formula & symmetry & system & theory & remark & result \\
\hline
InGaZnO$_{4}$ & P2/m, monoclinic & nearest-neighbor Li$_\text{Zn}$–V$_\text{In}$ pair, with an ordered cation distribution, In sublattice site surrounded by 6 O at 2.19 Å on average, net spin moment 1 μB when the charge is -1 and 2 μB when it is -2, in a metastable geometry when it is -1 & DD-r2SCAN & may be a broken-symmetry spin state; one charge is never the lowest (negative U) & configuration coordinate displacement ΔQ for the -1/-2 transition 3.29 amu^½ Å; maximum ionic displacement between the -1 and -2 charge states 0.20 Å \\
(001)-cut slab of alpha-PbO$_{2}$-type GeO$_{2}$ (Pbcn) with 3 cationic layers and vacuum on both sides & - & indices based on a 4.3 × 5.3 × 4.8 Å unit cell, bare surfaces & r2SCAN+rVV10 & this method missed its lab check; it may have no barrier to the lower form; only metastable & cation interlayer relaxation Δd_1,2 vs. bulk (counted from the surface inward, top and bottom averaged) 2.2 % \\
CH$_{3}$OH adsorbed on Mo(110) with an F precoverage of 10.7 nm⁻² & - & 1.12 nm² surface supercell & rev-vdW-DF2 & the layer rearranges into a lower form than its reference & total net Bader charge summed over the adsorbate atoms 0.11 e; ΔΦ (after minus before adsorption) -1.06 eV; top harmonic vibrational frequency of the adsorbed species 3194 cm-1 \\
4H-SiC(0001) surface with one OH group bonded to each topmost Si & - & reaction O-H* + MoOCl4 → O-MoOCl3* + HCl, 0.98 nm² surface unit cell & rev-vdW-DF2//r2SCAN+rVV10 & not checked against measurements; on the hexagonally stacked one of this polytype's two terraces & reaction energy before product desorption, relative to the separated reactants 0.55 eV; reaction energy to the fully separated products, referenced to the separated reactants 0.79 eV; energy of the separated products relative to the separated reactants, with surface annealing 0.37 eV; by-product desorption energy 0.24 eV \\
AlH(N(CH3)2)2 adsorbed on Al-terminated Al3Ta(110) & - & - & detailed balance with unit sticking on RPBE//rev-vdW-DF2 & the same calculation in rev-vdW-DF2 missed its lab check on binding energies & log10(k$_{des}$/s⁻¹) at 200 °C 2.4; log10(k$_{des}$/s⁻¹) at 300 °C 5.4; log10(k$_{des}$/s⁻¹) at 400 °C 7.5 \\
periodic bulk crystal of YF$_{3}$ & Pnma & etch reaction YF3(s) + 3 CH3OH(g) → Y(OCH3)3(g) + 3 HF(g) & r2SCAN+rVV10 & - & overall reaction energy, normalised to the number of atoms removed 6.59 eV \\
dissociative electron attachment to gas-phase BH$_{2}$Br yielding BHBr⁻ + H & - & - & B2GP-PLYP-D3(BJ)//ωB97X-D3(BJ) & not checked against measurements & 0 K thermochemical threshold energy 3.61 eV \\
LaF$_{3}$ (0001) surface & - & reaction La* + 3 F* + 2 HBr(g) → La vacancy + LaFBr2(g) + 2 HF(g) at a top La atom (originally bonded to 9 F), surface unit cell of 1.33 nm² & HSE06-D3(BJ)//r2SCAN+rVV10 & r2SCAN+rVV10 missed its lab check on which materials etch & overall reaction energy, normalised to the number of atoms removed 5.63 eV \\
amorphous SiO2 with 4.1 OH per nm² & - & reaction O-H* + Mo(C6H6)2 → O-Mo(C6H6)(C6H6·H)*, 1.45 nm² cell & optB88-vdW//r2SCAN+rVV10 & r2SCAN+rVV10 missed its lab check on barriers; a lower path may exist; one patch of a glass that a learned potential made; the slab has a lower form & transition-state energy relative to the adsorbed state 0.79 eV \\
gas-phase ion-pair dissociation e⁻ + MoCl$_{3}$(NH$_{2}$) → MoCl$_{2}$(NH$_{2}$)⁺ + Cl⁻ + e⁻ & - & - & r2SCAN-D4//ωB97X-D3(BJ) & not checked against measurements & 0 K thermochemical threshold energy 8.09 eV \\
CH$_{2}$C(CH)C(CH$_{2}$)CH$_{2}$(ads) on RuAl(100) with Al termination & - & - & RPBE//rev-vdW-DF2 & the same calculation in rev-vdW-DF2 missed its lab check & E$_{form}$ using CH$_{4}$ gas and H$_{2}$ gas as references 7.62 eV \\
bare (0001) surface of α-Al$_{2}$O$_{3}$ & - & surface Al atom (bonded to 3 O, and to C of the adsorbate; 0.3 Å above the adsorbate-free surface's top heavy atom) beside intact adsorbed thiophene, surface coverage 0.73 nm⁻² & HSE06 ΔSCF on r2SCAN+rVV10 geometries & its lab check passed, but had no case like this & binding energy offset of the aluminum 2p3/2 photoemission peak from the substrate's own peak -0.13 eV \\